- Tl2AuAsSe4 (space group I-42m): r2SCAN+rVV10 theoretical energy band gap 0.39 eV
- AgLiB<sub>2</sub>S<sub>5</sub> (space group C222<sub>1</sub>): r2SCAN theoretical energy band gap 2.17 eV
- La<sub>3</sub>Rb<sub>2</sub>AsS<sub>4</sub> (space group R-3m): HSE06 theoretical energy band gap 1.66 eV
- Hg3Te2Br2 (space group C2): HSE06 theoretical energy band gap 2.49 eV; vs measured: Hg3Te2Br2 (cubic, I213): band gap = 2.7 eV
- RbPt2S3 (space group R-3m): HSE06 theoretical energy band gap 2.17 eV
- SrCdGe (space group Pnma): r2SCAN theoretical energy band gap 0.00 eV
- TlNaRb<sub>2</sub>F<sub>6</sub> (space group Fm-3m): DD-r2SCANH with spin-orbit coupling theoretical energy band gap 9.14 eV
- KOH·H2O (space group Cmc21): r2SCAN+rVV10 theoretical energy band gap 5.23 eV
- CaNaP (space group F-43m): r2SCANh theoretical energy band gap 2.69 eV
- phosphonium bromide (PH<sub>4</sub>Br) (space group P4/nmm): r2SCAN+D4 theoretical energy band gap 4.62 eV
- UNbO4(OH)2 (space group Cm): r2SCAN+rVV10 theoretical energy band gap 1.47 eV
- YCuMgS3 (space group Cmcm): r2SCAN+rVV10 theoretical energy band gap 1.46 eV
- Ag2MgO2 (space group P41212): r2SCAN theoretical energy band gap 1.03 eV
- Lu4Cd3O9 (space group C2/m): HSE06 theoretical energy band gap 3.66 eV
- Na2ZnSnS4 (space group I-4): HSE06 theoretical energy band gap 3.20 eV; vs measured: band gap = 3.1 eV (tetragonal)
- TaNi<sub>2</sub>Lu<sub>3</sub>O<sub>9</sub> (space group P2<sub>1</sub>/c): r2SCAN+U theoretical energy band gap 3.75 eV
- BiHgF5 (space group P3m1): HSE06 theoretical energy band gap 2.87 eV
- HgBaO<sub>2</sub> (space group C2/m): DD-r2SCANH with spin-orbit coupling theoretical energy band gap 5.18 eV
- Tl2InBr3 (space group Amm2): DD-RSH-CAM with spin-orbit coupling theoretical energy band gap 2.20 eV
- RbAuSe2 (space group C2/c): HSEsol theoretical energy band gap 1.67 eV
- MgZrNi (space group Fmmm): r2SCAN theoretical energy band gap 0.00 eV
- Sr2FeSbO6 (space group Cmmm): r2SCAN+U theoretical energy band gap 2.36 eV
- cubic rubidium hexafluorosilicate: HSE06 theoretical energy band gap 9.29 eV
- In<sub>3</sub>KBr<sub>4</sub> (space group Pm-3m): HSE06 theoretical energy band gap 1.56 eV